Calculated properties

1. α-cristobalite SiO2(101) with 4.9 single silanols per nm², C atom (in C2H5S; bonded to 2 H, C and S) of the adsorbed product of the step OH* + EtSH → SEt* + H2O, coverage 0.61 per nm²: PBEsol ΔSCF on r2SCAN+rVV10 geometries (remark: not checked against measurements; the product may have lower forms) core-level C 1s binding-energy shift (relative to C bonded to 2 H, C and S in gaseous EtSH) -0.35 eV
2. bare (0001) surface of α-Al$_{2}$O$_{3}$, C atom (in C2H6N; bonded to 3 H and N; one of 2 alike) of reacted Ta(NMe2)5 (split into C8H24N4Ta (on Al and O) and C2H6N (on Al)), adsorbate coverage of 0.73 per nm²: PBEsol ΔSCF on r2SCAN+rVV10 geometries (remark: not checked against measurements; other products may be lower) core-level C 1s binding-energy shift (relative to C bonded to 3 H and N in gaseous Ta(NMe2)5) -0.56 eV
3. adsorbate-free Mo (110) facet, C atom (in C5MoO5; bonded to O and Mo; one of 2 alike) of the adsorbed product of the step Mo(CO)6 → Mo(CO)5* + CO*, adsorbate coverage of 0.89 per nm²: RPBE ΔSCF on r2SCAN+rVV10 geometries (remark: not checked against measurements; the product may have lower forms) core-level C 1s binding-energy shift (relative to C bonded to O and Mo in gaseous hexacarbonylmolybdenum, after adding the adsorbate-free surface's work function) -3.01 eV
4. bare Ru(0001), C atom (in C14H17Ru; bonded to 3 C and Ru; C-C 1.43 to 1.50 Å, C-Ru 2.17 Å) of the adsorbed product of the step Ru(EtCp)2 → C14H17Ru* + H* (Ru(EtCp)2 dissociates at a C-H bond of an ethyl's CH3), coverage 0.99 per nm²: RPBE ΔSCF on r2SCAN+rVV10 geometries (remark: not checked against measurements; the product may have lower forms; the hole is probably overscreened in this small cell; a charge-transfer final state, so the main line may lie higher) core-level C 1s binding-energy shift (relative to C bonded to 3 C and Ru in gaseous Ru(EtCp)2, after adding the adsorbate-free surface's work function) 0.40 eV